Calculated properties

compound  space group  case  theory  remark  result
Al2O3  -  oxygen recoil atom, corundum structure, PKA coordinated by 4 Al, 190-atom supercell, T = 0 K, recoil direction about 3° from [10-10] and 39° from the direction to a bonded neighbor, impact parameter 0.2 Å with the O atom 2.9 Å ahead, single trajectory at a PKA energy of 56.3 eV  HSE06 on r²SCAN geometries  not checked against measurements  stored energy of the relaxed damage 11.24 eV
cubic ordered Si0.5Ge0.5  F-43m  germanium recoil atom, 144-atom simulation box at 0 K, one trajectory at recoil energy 22.6 eV, 4 bonded Si neighbours, knock-on along [-0.2 -1 -0.57] at 29° to the direction towards one of them, Si atom 2.1 Å forward along the recoil axis and 1.2 Å off it  HSE06 on r²SCAN geometries  not checked against measurements  stored energy of the relaxed damage 7.22 eV
hexagonal AlN  P63mc  nitrogen recoil atom, wurtzite, coordinated by 4 Al, 192-atom supercell at 0 K, recoil direction about 3° from [000-1] and 3° from the direction to a bonded neighbor, impact parameter 0.1 Å with the Al atom 1.9 Å ahead  r²SCAN molecular dynamics  not checked against measurements  stored energy of the relaxed damage for a recoil energy of 117 eV 11.99 eV; stored energy of the relaxed damage for a recoil energy of 128 eV 20.44 eV
cubic Ge  Fd-3m  germanium recoil atom, one simulation of a primary knock-on atom with 4 bonds to germanium, 0 K cell of 144 atoms, launched with 32.6 eV roughly 3° off [110] and 37° from head-on toward a bonded neighbor, launch line passing 0.2 Å from the germanium atom 4.0 Å ahead  DFT (r2SCAN)  not checked against measurements  stored energy of the relaxed damage 6.16 eV
Si3N4  -  nitrogen recoil atom, β-Si3N4 type, PKA site: off 3-fold axes, CN = 3 (Si), cell: 182 atoms, 0 K, PKA direction: [0.1 -0.05 -0.05 1], angle to a PKA→neighbor bond vector = 38°, impact parameter b = 1.1 Å for Si at 1.4 Å along the recoil direction, E_PKA = 20.6 eV, one trajectory  PBEsol on r²SCAN geometries  not checked against measurements  stored energy of the relaxed damage 10.22 eV
cubic MgO  Fm-3m  oxygen recoil atom, primary knock-on atom with 6 bonds to Mg, initial kinetic energy 24.8 eV, directed along [-0.24 -0.73 1], 37° from head-on with a bonded neighbor, aimed 0.7 Å wide of the O atom 2.9 Å ahead, one 184-atom simulation at 0 K  DFT (r2SCAN)  not checked against measurements  stored energy of the relaxed damage 9.94 eV
HfO2  -  oxygen recoil atom, monoclinic baddeleyite structure, axes a < b < c, β = 99°, bonded to 3 Hf, 192-atom cell at 0 K, kicked along [-1 -0.35 0.36], 68° from pointing at a bonded neighbour, on a line that passes 0.8 Å from the Hf atom 3.5 Å ahead, one trajectory after a recoil of 35.7 eV  PBEsol on r²SCAN geometries  not checked against measurements  stored energy of the relaxed damage 4.85 eV